r2SCAN run on hexagonal Os (P6_3/mmc, #194), under (0001)[2-1-10] shear, all other stress components relaxed (remark: past the first instability in r2SCAN) finished: shortest interatomic distance d(Os–Os) at the highest stress for pairs that were neighbours before straining = 2.58 Å, maximum Os-Os distance at maximum stress among pairs that are neighbors at zero strain = 2.92 Å